DFT results

With HSE06 on r²SCAN geometries, we obtain for an In atom (neighbours O at 2.14, 2.15, 2.25 and 2.43 Å; nearest metal Zn at 2.86 Å; 3.22 Å from the defect) with the most spin in its sphere at an O vacancy holding one H (charge 0; as H on metal; the missing O was bonded to 2 In and 2 Zn; nearest metals Zn at 1.7 Å, Zn at 1.8 Å, Ga at 2.7 Å, In at 2.7 Å and Ga at 3.3 Å) in a-InGaZnO4 obtained at a quenching rate of 270 K ps⁻¹ (remark: not checked against measurements; a learned potential made the glass; it may ionize in a larger cell; this method's Ga and In couplings were 30 to 70% too small in two measured radicals; the isotropic part lacks core polarization; this form is never the stable one in HSE06) an isotropic ¹¹⁵In hyperfine coupling of 7392 MHz, a principal ¹¹⁵In hyperfine value (smallest in size) of 7328 MHz, a principal ¹¹⁵In hyperfine value (middle in size) of 7343 MHz and a principal ¹¹⁵In hyperfine value (largest in size) of 7505 MHz.